Calculated properties

[HSE06] tetragonal RaAl2O4 (space group I-4): net magnetization = 0.00 Bohr magnetons per atom
[r²SCAN] orthorhombic HfNiGa (space group Pnma): bulk modulus B0 = 161 GPa